Calculated properties

When an O vacancy near the interface of Al2O3 on As-terminated In0.5Ga0.5As(001) (1.8 Å into the amorphous Al2O3 from interface 1, the upper As-terminated (001) face of In0.5Ga0.5As against Al2O3, at a site bonded to 4 Al) is calculated with TASK (remark: one site in one model; shallow levels aren't counted), the lowest-energy charge state over the entire In0.5Ga0.5As bandgap is 0.00 e.
When near-interface As_Ga in the pseudomorphic In0.5Ga0.5As/InP(001) heterostructure (2.3 Å into the In0.5Ga0.5As from interface 1, at a site bonded to 4 As) is calculated with r2SCAN meta-GGA (remark: one site in one model; shallow levels aren't counted), the lowest-energy charge state over the entire In0.5Ga0.5As bandgap is 1 e.